Q: What does binary-encounter-Bethe (BEB) theory on G0W0 levels//ωB97X-D3(BJ) give for gaseous RhCl2(NH2) (name: amidodichlororhodium) (remark: not checked against measurements; a ground state's spin is unsure)?
A: The total electron impact ionisation cross-section at 10 eV is 0.151 Å², the total electron impact ionisation cross-section at 12 eV is 0.851 Å², the total electron impact ionisation cross-section at 15 eV is 3.10 Å², the total electron impact ionisation cross-section at 20 eV is 6.67 Å², the total electron impact ionisation cross-section at 30 eV is 11.4 Å² and the total electron impact ionisation cross-section at 50 eV is 15.1 Å².

Task: estimate the binary-encounter-Bethe (BEB) theory on Hartree-Fock orbitals with an ωB97M-V threshold result for gaseous MgH(OMe) (name: hydrido(methoxo)magnesium) (remark: not checked against measurements).
Answer: total electron impact ionisation cross-section at 10 eV 0.0793 Å², total electron impact ionisation cross-section at 12 eV 0.720 Å², total electron impact ionisation cross-section at 15 eV 1.85 Å², total electron impact ionisation cross-section at 20 eV 3.70 Å², total electron impact ionisation cross-section at 30 eV 6.11 Å² and total electron impact ionisation cross-section at 50 eV 7.86 Å²

Q: What does binary-encounter-Bethe (BEB) theory on G0W0 levels//ωB97X-D3(BJ) give for gaseous S(OiPr)2 (name: diisopropoxosulfur) (remark: not checked against measurements)?
A: The total electron impact ionisation cross-section at 10 eV is 0.282 Å², the total electron impact ionisation cross-section at 12 eV is 0.857 Å², the total electron impact ionisation cross-section at 15 eV is 2.93 Å², the total electron impact ionisation cross-section at 20 eV is 8.20 Å², the total electron impact ionisation cross-section at 30 eV is 16.1 Å² and the total electron impact ionisation cross-section at 50 eV is 22.8 Å².

Task: estimate the binary-encounter-Bethe (BEB) theory on G0W0 levels//ωB97X-D3(BJ) result for gaseous RuHCl (name: chlorohydridoruthenium) (remark: not checked against measurements; a ground state's spin is unsure).
Answer: total electron impact ionisation cross-section at 10 eV 0.0305 Å², total electron impact ionisation cross-section at 12 eV 0.516 Å², total electron impact ionisation cross-section at 15 eV 2.08 Å², total electron impact ionisation cross-section at 20 eV 4.48 Å², total electron impact ionisation cross-section at 30 eV 7.36 Å² and total electron impact ionisation cross-section at 50 eV 9.42 Å²

Q: What does binary-encounter-Bethe (BEB) theory on G0W0 levels//ωB97X-D3(BJ) give for gaseous Ru(chd)(CO)3 (name: tricarbonyl(1,3-cyclohexadiene)ruthenium) (remark: not checked against measurements)?
A: The total electron impact ionisation cross-section at 10 eV is 0.706 Å², the total electron impact ionisation cross-section at 12 eV is 2.05 Å², the total electron impact ionisation cross-section at 15 eV is 4.77 Å², the total electron impact ionisation cross-section at 20 eV is 10.9 Å², the total electron impact ionisation cross-section at 30 eV is 20.4 Å² and the total electron impact ionisation cross-section at 50 eV is 28.3 Å².

Q: What does binary-encounter-Bethe (BEB) theory on G0W0 levels//ωB97X-D3(BJ) give for gaseous AgCl(CNMe) (name: chloro(methyl isocyanide)silver) (remark: not checked against measurements)?
A: The total electron impact ionisation cross-section at 10 eV is 0.313 Å², the total electron impact ionisation cross-section at 12 eV is 1.30 Å², the total electron impact ionisation cross-section at 15 eV is 3.30 Å², the total electron impact ionisation cross-section at 20 eV is 6.60 Å², the total electron impact ionisation cross-section at 30 eV is 11.4 Å² and the total electron impact ionisation cross-section at 50 eV is 15.3 Å².

Q: What does binary-encounter-Bethe (BEB) theory on G0W0 levels//ωB97X-D3(BJ) give for gaseous InCpCl2 (name: dichloro(cyclopentadienyl)indium) (remark: not checked against measurements)?
A: The total electron impact ionisation cross-section at 10 eV is 0.238 Å², the total electron impact ionisation cross-section at 12 eV is 1.09 Å², the total electron impact ionisation cross-section at 15 eV is 3.90 Å², the total electron impact ionisation cross-section at 20 eV is 8.93 Å², the total electron impact ionisation cross-section at 30 eV is 15.9 Å² and the total electron impact ionisation cross-section at 50 eV is 21.5 Å².

Task: estimate the binary-encounter-Bethe (BEB) theory on G0W0 levels//ωB97X-D3(BJ) result for gaseous PH2(OiPr) (name: isopropoxyphosphine) (remark: not checked against measurements).
Answer: total electron impact ionisation cross-section at 10 eV 0.0219 Å², total electron impact ionisation cross-section at 12 eV 0.477 Å², total electron impact ionisation cross-section at 15 eV 1.83 Å², total electron impact ionisation cross-section at 20 eV 5.04 Å², total electron impact ionisation cross-section at 30 eV 9.85 Å² and total electron impact ionisation cross-section at 50 eV 13.7 Å²

Task: estimate the binary-encounter-Bethe (BEB) theory on G0W0 levels//ωB97X-D3(BJ) result for gaseous HCS (name: thioformyl radical) (remark: not checked against measurements).
Answer: total electron impact ionisation cross-section at 10 eV 0.154 Å², total electron impact ionisation cross-section at 12 eV 0.397 Å², total electron impact ionisation cross-section at 15 eV 1.21 Å², total electron impact ionisation cross-section at 20 eV 2.62 Å², total electron impact ionisation cross-section at 30 eV 4.52 Å² and total electron impact ionisation cross-section at 50 eV 5.88 Å²

Task: estimate the binary-encounter-Bethe (BEB) theory on G0W0 levels//ωB97X-D3(BJ) result for gaseous GeBr2I (name: dibromoiodogermyl radical) (remark: not checked against measurements).
Answer: total electron impact ionisation cross-section at 10 eV 0.124 Å², total electron impact ionisation cross-section at 12 eV 1.40 Å², total electron impact ionisation cross-section at 15 eV 4.74 Å², total electron impact ionisation cross-section at 20 eV 9.34 Å², total electron impact ionisation cross-section at 30 eV 14.6 Å² and total electron impact ionisation cross-section at 50 eV 17.6 Å²

Q: What does binary-encounter-Bethe (BEB) theory on G0W0 levels//ωB97X-D3(BJ) give for gaseous MoCl4(NCMe)2 (name: bis(acetonitrile)tetrachloromolybdenum) (remark: not checked against measurements)?
A: The total electron impact ionisation cross-section at 10 eV is 0.515 Å², the total electron impact ionisation cross-section at 12 eV is 2.86 Å², the total electron impact ionisation cross-section at 15 eV is 7.75 Å², the total electron impact ionisation cross-section at 20 eV is 15.6 Å², the total electron impact ionisation cross-section at 30 eV is 26.2 Å² and the total electron impact ionisation cross-section at 50 eV is 34.1 Å².

Task: estimate the binary-encounter-Bethe (BEB) theory on G0W0 levels//ωB97X-D3(BJ) result for gaseous WCl5(NEt2) (name: pentachloro(diethylamido)tungsten) (remark: not checked against measurements).
Answer: total electron impact ionisation cross-section at 10 eV 0.0166 Å², total electron impact ionisation cross-section at 12 eV 1.17 Å², total electron impact ionisation cross-section at 15 eV 5.45 Å², total electron impact ionisation cross-section at 20 eV 14.2 Å², total electron impact ionisation cross-section at 30 eV 25.9 Å² and total electron impact ionisation cross-section at 50 eV 35.0 Å²

Q: What does binary-encounter-Bethe (BEB) theory on G0W0 levels//ωB97X-D3(BJ) give for gaseous HNiPr2 (name: diisopropylamine) (remark: not checked against measurements)?
A: The total electron impact ionisation cross-section at 10 eV is 0.194 Å², the total electron impact ionisation cross-section at 12 eV is 0.527 Å², the total electron impact ionisation cross-section at 15 eV is 2.38 Å², the total electron impact ionisation cross-section at 20 eV is 6.95 Å², the total electron impact ionisation cross-section at 30 eV is 13.7 Å² and the total electron impact ionisation cross-section at 50 eV is 19.3 Å².

Q: What does binary-encounter-Bethe (BEB) theory on G0W0 levels//ωB97X-D3(BJ) give for gaseous BiPh3 (name: triphenylbismuth) (remark: not checked against measurements)?
A: The total electron impact ionisation cross-section at 10 eV is 1.38 Å², the total electron impact ionisation cross-section at 12 eV is 4.50 Å², the total electron impact ionisation cross-section at 15 eV is 10.4 Å², the total electron impact ionisation cross-section at 20 eV is 20.9 Å², the total electron impact ionisation cross-section at 30 eV is 35.6 Å² and the total electron impact ionisation cross-section at 50 eV is 46.6 Å².